Simulation summary

- monoclinic gallia: r2SCAN+rVV10 C33 359 GPa, C44 57.5 GPa, C66 98.9 GPa
- schafarzikite (FeO₄Sb₂): r2SCAN+rVV10 lattice parameter a 8.578 Å, cell length c 5.847 Å; vs lab value: a = 8.618, c = 5.923 Å (schafarzikite, synthetic)
- rocksalt lithium iodide: PBE0 heat of formation -1.34 eV per atom; vs lab value: formation enthalpy = -64.6 kcal/mol (NaCl type, 298 K)
- CrO₆Sc₃ (R3̄): r2SCAN0 calculated smallest valence-to-conduction band separation at the same k-point 6.56 eV